DFT results

| Crystal | Symmetry | System | Functional | Ionization energy [eV] |
|---|---|---|---|---|
| Ba4SbTe2Br | I4/mmm | (100) surface, 6.9 Å film | hybrid DFT (HSE06) | 3.7 |
| MgY2Te4 | C2/m | (110) surface, 12.2 Å film | optB86b-vdW | 5.4 |
| SnSe5 | C2/m | sheet, 4 layers | r2SCAN+D3(BJ) | 5.9 |
| Ca2NF | Fd-3m | (001) surface, 7.4 Å film | r2SCAN+D3(BJ) | 2.9 |